Simulation summary

crystal & space group & system & method & remark & result \\
\hline
cubic Li3Sb & - & (001) in-plane biaxial strain of +1.6% & MS2 & - & mean electron mass 0.36 electron masses \\
PtRh & P4/mmm & - & BLYP & - & volume 15.8 Å³ per atom \\
fluorite-type NiSi2 & - & [001]–[110] shear strain: +3% & DFT-PBEsol & without LO-TO splitting & top optical phonon 341 cm⁻¹ \\
AsCdLi & F-43m & in the unit cell of LiZnAs & PBEsol+D3 & - & hole mass (harmonic mean over directions) 0.117 m_e \\